Simulation summary

amorphous Te0.51Si0.29In0.2 by r2SCAN (remark: a learned potential made the glass) -> DC dielectric constant 16.536
amorphous Se0.46Ge0.4In0.14 by r2SCAN (remark: a learned potential made the glass) -> DC dielectric constant 22.194
amorphous Ga29In29Sn28Hf14 oxide by r2SCAN (remark: a learned potential made the glass) -> DC dielectric constant 14.120
amorphous silicon-tellurium-sulfur (25 at.% Si, 50 at.% Te and 25 at.% S) by r²SCAN+rVV10 (remark: a learned potential made the glass) -> relative permittivity εr (static) 10.8